With PBEsol, we obtain for ordered Hf0.5Ti0.5O2 [Pmc21, no. 26] a density of 4.391 g/cm³, a mean distance to the nearest neighbour of 1.890 Å, a lattice constant a of 3.849 Å, a lattice constant b of 9.316 Å, a lattice constant c of 6.124 Å and a mean distance from Hf to its 5 nearest neighbours of 2.009 Å. Measurements on Hf0.5Ti0.5O2 (Pbcn) find a density of 7.21 g/cm³.
Calculations on a (1 0 0)-oriented surface of InBAsP [Pmn21, no. 31] (5.5 Å film) with HSE06@PBE yield a calculated smallest direct gap of 1.056 eV.
Calculations on the (110) surface of B2 RuTi [Pm-3m] (13.1 Å film) with r2SCAN+rVV10 (remark: doubtful: it includes the strain energy of another functional's geometry) yield a surface energy of 3.1 J/m².
Calculations on a carbon-for-nitrogen substitution (next to 3 Si) in ordered Ge1.5Si1.5N4 [P-6, no. 174] (12.5% C) with PBE+D3 (remark: doubtful) yield a net spin moment of the cell of 0.111 μB and a largest spin moment on one atom of 0.093 μB.
With MACE-MPA-0 (machine-learned potential), we obtain for Al5Mg [P2/m, no. 10] a volume of 17 Å³ per atom.
With HSE06, we obtain for a sheet of WMoSe3Te [C2/m] (1 layer) (remark: doubtful) an ionization energy of 5.7 eV.
Calculations on neutral hydrogen in an interstitial position in magnesium metavanadate [C2/m, no. 12] (27-atom cell) with PBEsol yield a largest shift of a host atom of 0.187 Å.
With PBEsol, we obtain for a (0 0 1)-oriented surface of β-iron monoboride [Pnma, no. 62] (4.0 Å film) a mean distance to the nearest neighbour of 1.866 Å, a distance between the film's outermost nuclei of 2.859 Å and a shortest distance between two atoms of 1.678 Å.
With PBEsol, we obtain for Ag5Mg2 [Immm, no. 71] a density of states within about 0.4 eV of the Fermi level of 0.279 states/eV per atom.
With PBE, we obtain for a (10-10)-oriented surface of 4H-zinc monosulfide [P63mc, no. 186] (13.3 Å film) an ionization energy of 5.8 eV. In the lab, ZnS (phase not stated) shows an ionisation energy of 7.5 eV (photothreshold).
Calculations on a (1 0 0)-oriented surface of ordered Mg0.5Zn0.5F2 [Cmmm, no. 65] (9.7 Å film) with PET-MAD-S 1.6 (machine-learned potential) yield a surface energy of 0.6 J/m².
With HSEsol, we obtain for the (001) surface of diamond cubic Si [Fd-3m] (13.7 Å film, hydrogen-capped) a calculated band gap of 1.6 eV. In experiments on bulk Si (cubic, Fd-3m), the band gap is 1.12 eV (298 K).
Calculations on RuHfSr2O6 [I4/m, no. 87] with PBEsol yield a density of states within about 0.4 eV of the Fermi level of 0.300 states/eV per atom, a spin polarisation near the Fermi level of -66.75 % and a largest spin moment on one atom of 1.078 μB.
With PBE, we obtain for ZnHgCdTe3 [Imm2, no. 44] a formation energy of -0.4 eV per atom.
With PBEsol, we obtain for the (100) surface of Hf4CN2 [I-4m2] (11.3 Å film) a work function of 3.2 eV.
Calculations on an isolated sheet of PtTaS3Te with LDA (remark: doubtful) yield a density of states within about 0.4 eV of the Fermi level of 0.430 states/eV per atom.